Calculated properties

| Formula | Symmetry | Method | States at the Fermi level [per eV per atom] |
|---|---|---|---|
| MnFeGa | I4mm | r²SCAN | 0.91 |
| Y<sub>3</sub>Co<sub>2</sub> | Pnnm, no. 58 | r²SCAN | 0.65 |
| Sr<sub>3</sub>Al<sub>4</sub>Ge<sub>2</sub> | P-62m, no. 189 | r²SCAN | 0.36 |
| TiTa<sub>2</sub>B<sub>4</sub> | Immm, no. 71 | r²SCAN | 0.18 |
| MgRuBi | P4/nmm | r²SCAN | 0.60 |
| MgAgGa | P-6m2, no. 187 | r²SCAN | 0.28 |
| Pt<sub>3</sub>AgB | P-6m2, no. 187 | r²SCAN | 0.31 |
| KRhPu<sub>2</sub>S<sub>4</sub> | Cmcm, no. 63 | r²SCAN | 0.84 |